{"formula": "OH-terminated amorphous SiO2 (4.1 OH nm⁻²)", "case": "C atom (in a molecule with no bond to the surface; bonded to 3 H and C; one of 4 alike) of intact adsorbed SiH3(NiPr2), surface coverage 0.69 nm⁻²", "xc": "r2SCAN ΔSCF on r2SCAN+rVV10 geometries", "remark": "its lab check passed, but had no case like this; one small patch, and a learned potential made the glass; the surface is metastable, as it has a lower form; at best metastable, as a reacted form is lower", "C 1s core-electron binding energy (CEBE) from the adsorbate-free substrate's vacuum level on a scale anchored to one measured line [eV]": 290.40}